r2SCAN+U predicts that hexagonal CsMnF3 (space group #194) has an E_above_hull of 0.0 meV/atom and a density of 4.79 g cm⁻³.